DFT results

With LAK on r²SCAN geometries, we obtain for a Ga atom (bonded to 5 O; to 4 O without the defect; 3.01 Å from the defect) at interstitial H (charge -1; as a hydroxyl; nearest metals In at 2.6 Å, Zn at 2.6 Å, Ga at 3.0 Å, Ga at 3.0 Å and Ga at 3.1 Å) in low-density a-InGaZnO4 (ρ = 5.24 g/cm³) (remark: such values missed their lab check; a learned potential made the glass; metals trap two of the electrons, and in HSE06 such forms are almost never as stable as charge +1) a C_Q (e²qQ/h) of ⁷¹Ga of -24.2 MHz. Calculations on a Ga atom (bonded to 4 O; 3.51 Å from the defect) at interstitial H (charge +1; as a hydroxyl; nearest metals Ga at 2.3 Å, Zn at 2.4 Å, Ga at 3.3 Å, Zn at 3.3 Å and Zn at 3.4 Å) in amorphous In-Ga-Zn-O (In:Ga:Zn = 1:3:2) with LAK on r²SCAN geometries (remark: such values missed their lab check; a learned potential made the glass) yield a C_Q (e²qQ/h) of ⁷¹Ga of 16.5 MHz. Calculations on a Ga atom (bonded to 4 O; 3.51 Å from the defect) at interstitial H (charge -1; as H on metal; nearest metals Ga at 1.6 Å, Zn at 1.8 Å, Ga at 2.9 Å, Ga at 3.2 Å and Zn at 3.2 Å) in amorphous Ga-Zn oxide (Ga:Zn = 2:1) with r2SCAN (remark: such values missed their lab check; a learned potential made the glass; usually not the lowest form at this charge; includes a lasting rearrangement of the glass) yield a C_Q (e²qQ/h) of ⁷¹Ga of 11.9 MHz and an asymmetry ηQ of the quadrupole coupling tensor of 0.45. Calculations on a Ga atom (bonded to 4 O; 3.00 Å from the defect) at an O vacancy holding one H (charge -1; as H on metal; the missing O was bonded to 3 In and 1 Ga; nearest metals In at 1.8 Å, In at 2.4 Å, Ga at 2.6 Å, In at 3.5 Å and In at 3.6 Å) in amorphous In-Ga-Zn-O (In:Ga:Zn = 2:1:1) with LAK on r²SCAN geometries (remark: such values missed their lab check; a learned potential made the glass; it may ionize in a larger cell; metals trap two of the electrons, and in HSE06 such forms are almost never as stable as charge +1; includes a lasting rearrangement of the glass) yield a C_Q (e²qQ/h) of ⁷¹Ga of 25.2 MHz. With r2SCAN, we obtain for a Ga atom (bonded to 4 O at 1.82 to 1.93 Å) in amorphous Ga-Zn oxide (Ga:Zn = 1:1) (defect-free, quenched sample 1) (remark: such values missed their lab check; a learned potential made the glass) a C_Q (e²qQ/h) of ⁷¹Ga of -23.0 MHz and an asymmetry ηQ of the quadrupole coupling tensor of 0.80. Calculations on a Ga atom (bonded to 4 O at 1.83 to 1.90 Å) (the higher in coupling of 2 such) in amorphous In-Ga-Zn oxide (In:Ga:Zn = 4:2:3) (defect-free, quenched sample 3) with LAK on r²SCAN geometries (remark: such values missed their lab check; a learned potential made the glass; the sign means little, as η is near 1) yield a C_Q (e²qQ/h) of ⁷¹Ga of 16.8 MHz. With LAK on r²SCAN geometries, we obtain for a Ga atom (bonded to 4 O at 1.85 to 1.91 Å) in amorphous In-Ga-Zn-O (In:Ga:Zn = 5:1:3) (pristine structure from quench run 2) (remark: such values missed their lab check; a learned potential made the glass) a C_Q (e²qQ/h) of ⁷¹Ga of -12.1 MHz. Calculations on a Ga atom (neighbours O at 1.85, 1.87 and 1.88 Å; H at 1.54 Å; nearest metal Ga at 3.00 Å; 1.54 Å from the defect) at an O vacancy holding one H (charge -1; as H on metal; the missing O was bonded to 2 In and 1 Ga; nearest metals In at 1.8 Å, In at 2.1 Å, Ga at 2.1 Å, In at 3.7 Å and Ga at 3.7 Å) in amorphous ternary oxide containing indium and gallium in a mole ratio of 1 to 1 with HSE06 on r²SCAN geometries (remark: such values missed their lab check; a learned potential made the glass; metals trap two of the electrons, and in HSE06 such forms are almost never as stable as charge +1) yield a C_Q (e²qQ/h) of ⁷¹Ga of -24.4 MHz and an asymmetry ηQ of the quadrupole coupling tensor of 0.64. With LAK on r²SCAN geometries, we obtain for a Ga atom (bonded to 5 O at 1.89 to 2.06 Å) in amorphous Ga2O3 (a-Ga2O3) (pristine structure from quench run 1) (remark: such values missed their lab check; a learned potential made the glass) a C_Q (e²qQ/h) of ⁷¹Ga of -6.8 MHz. With HSE06 on r²SCAN geometries, we obtain for a Ga atom (bonded to 5 O; 2.49 Å from the defect) at interstitial H (charge +1; as a hydroxyl; nearest metals Ga at 2.5 Å, Ga at 2.5 Å, Zn at 2.5 Å, Zn at 2.5 Å and Ga at 2.6 Å) in amorphous ternary oxide containing gallium and zinc in a mole ratio of 5 to 1 (remark: such values missed their lab check; a learned potential made the glass; includes a lasting rearrangement of the glass; the sign means little, as η is near 1) a C_Q (e²qQ/h) of ⁷¹Ga of -26.3 MHz. Calculations on a Ga atom (bonded to 4 O; 3.50 Å from the defect) at interstitial H (charge -1; as H on metal; nearest metals Zn at 1.6 Å, Zn at 1.9 Å, Zn at 2.6 Å, Ga at 2.8 Å and Zn at 3.2 Å) in amorphous In-Ga-Zn-O (In:Ga:Zn = 1:1:2) with r2SCAN (remark: such values missed their lab check; a learned potential made the glass; usually not the lowest form at this charge) yield a C_Q (e²qQ/h) of ⁷¹Ga of -32.6 MHz and an asymmetry ηQ of the quadrupole coupling tensor of 0.52. Calculations on a Ga atom (bonded to 4 O; 2.76 Å from the defect) at interstitial H (charge -1; as a hydroxyl; nearest metals In at 2.6 Å, Ga at 2.8 Å, Ga at 2.8 Å, In at 2.9 Å and Ga at 3.0 Å) in amorphous ternary oxide containing indium and gallium in a mole ratio of 3 to 1 with HSE06 on r²SCAN geometries (remark: such values missed their lab check; a learned potential made the glass; it may ionize in a larger cell; metals trap two of the electrons, and in HSE06 such forms are almost never as stable as charge +1) yield a C_Q (e²qQ/h) of ⁷¹Ga of 19.1 MHz.